| Crystal | Space group | System | Theory | Remark | Result |
|---|---|---|---|---|---|
| Li<sub>2</sub>TaPO<sub>6</sub> | P4/m | - | SevenNet-l3i5 (machine-learned potential) | without LO-TO splitting | ω<sub>max</sub>(Γ) 919 cm^-1 |
| BiO6Sc2Ti | R32 | pressure: 6 GPa | PBE | doubtful | near-Fermi-level density of states (DOS, window half-width ≈ 0.2 eV) 0.282 states/eV per atom; spin polarization ratio near the Fermi energy 34.32 % |